Computed values

| crystal | space group | system | functional | remark | result | lab value |
|---|---|---|---|---|---|---|
| Al2InN4Y | P-42m, tetragonal | carbon-on-nitrogen substitution (CN), doped with 25% carbon | PBE0@PBE | doubtful | calculated largest energy gap near the Fermi level 2.204 eV | - |
| Cd4TeS3 | Pm-3m | - | DFT (PBEsol) | - | volume 22 Å3/atom | - |
| O8Ta3W | C2/m, monoclinic | - | DFT (PBEsol) | - | volumetric mass density 10.27 g/cm3; mean distance to the closest neighbouring atom 2.001 Å; unit-cell parameter a 9.923 Å; b 5.626 Å; cell length c 4.952 Å; interaxial angle β in the conventional cell 90.17 ° | - |
| Br3CsZn | P6_3/mmc, hexagonal | - | DFT (PBEsol) | - | isotropic shear modulus μ (Hill approximation) 6.51 GPa; VRH Young's modulus 17.12 GPa; C11 27.43 GPa; C12 9.79 GPa; C13 5.45 GPa; C33 44.27 GPa | - |
| S4Se2Zr3 | - | 2D form | DFT (r2SCAN) | - | unit-cell parameter a 6.461 Å; b 11.19 Å; mean distance to the closest neighbouring atom 2.596 Å; vertical distance between the top and bottom atoms 3.211 Å; average bond length from Zr to its 6 closest atoms 2.612 Å | - |
| SnReS4 | P-6m2 | Cl substituting for S (next to 3 Re), 1 in 16 | r²SCAN+rVV10 | - | density of states within about 0.4 eV of the Fermi energy 0.416 states/eV per atom | - |
| Mg3P2 | P-3m1 | (11-20) surface, 8.3 Å film | HSEsol | - | ionization energy 4.8 eV | - |
| Ru2GeSi | P4/mmm | - | DFT (PBE) | - | density of states within about 0.4 eV of the Fermi energy 0.212 states/eV per atom | - |
| AsGaInP (11-20) | P3m1, trigonal | 4.1 Å slab | DFT (PBE) | - | ionization energy 5.5 eV | - |
| B4Mo (110) | Immm, orthorhombic | 5.1 Å slab | DFT (PBEsol) | - | mean distance to the closest neighbouring atom 1.805 Å; slab thickness between the outermost nuclei 3.090 Å; shortest nearest-neighbor distance 1.689 Å | - |
| Al5CuMoW | P4/mmm, tetragonal | neutral aluminum-on-copper antisite (AlCu), 32-atom supercell | DFT (LDA) | doubtful | density of states within about 0.4 eV of the Fermi energy 0.250 states/eV per atom | - |
| BiIn (100) | P4/nmm, tetragonal | 9.9 Å slab | WC | doubtful: it includes the strain energy of another functional's geometry | surface energy 0.5 J m-2 | - |
| InN2Sc (10-10) | R-3m, rhombohedral | 4.7 Å slab | PET-OMat-S (machine-learned potential) | - | surface energy 2.1 J m-2 | - |
| monoclinic CuF2 | P21/c | (010) surface, 4.6 Å film | DFT (PBE) | doubtful | density of states within about 0.2 eV of the Fermi energy 1.222 states/eV per atom | - |
| aragonite-type BLaO3 | - | - | SevenNet-l3i5 (machine-learned potential) | - | E_f -3.1 eV atom⁻¹ | - |
| GaInO3 | R-3, rhombohedral | - | RPBE | doubtful: it includes the strain energy of another functional's geometry | E_f -1.5 eV atom⁻¹ | - |
| As2CsFe2 (101) | I4/mmm, tetragonal | 7.2 Å slab | DFT (PBE) | doubtful: it includes the strain energy of another functional's geometry | surface energy 0.7 J m-2 | - |
| F2HfO2Sr | R3m, rhombohedral | - | DFT (PBE) | - | unit-cell parameter a 3.791 Å; cell length c 19.59 Å; volumetric mass density 6.868 g/cm3; mean distance to the closest neighbouring atom 2.189 Å; average bond length from Sr to its 8 closest atoms 2.541 Å | - |
| corundum-type In2O3 (0001) | - | 4.9 Å slab | HSE06@PBE | - | calculated electronic band gap 2.5 eV | bulk In2O3 (corundum (α), R-3c): optical gap = 3.7 eV |
| bcc In (001) | - | 7.4 Å slab | DFT (LDA) | doubtful | electron work function 4.3 eV | In (I4/mmm): work function = 4.09 eV (polycrystal, photoelectric effect) |
| AgAu5In2O4 | Pm, monoclinic | - | DFT (PBE) | - | density of states within about 0.4 eV of the Fermi energy 0.181 states/eV per atom | - |
| AuCoSb4 (110) | P2/m, monoclinic | 9.5 Å slab | DFT (PBEsol) | - | surface energy 0.7 J m-2 | - |
| Si2Ta | Fddd, orthorhombic | - | DFT (LDA) | - | density of states within about 0.4 eV of the Fermi energy 0.308 states/eV per atom | - |
| MgTiNi2Bi2 | R3m | (11-20) surface, 8.6 Å film | DFT (PBEsol) | - | mean distance to the closest neighbouring atom 2.505 Å; slab thickness between the outermost nuclei 7.058 Å; shortest nearest-neighbor distance 2.312 Å | - |